DFT results

The Ag-Li pair (Ag<sub>Zn</sub>–Li<sub>i</sub>) in wurtzite ZnO (space group No. 186) (charge +1, Cs symmetry, local vibrational mode: the 3rd highest of 5, in a phonon gap) was studied in r²SCAN, where its angle of the motion from the c axis (for the defect's Li) equals 25 degrees.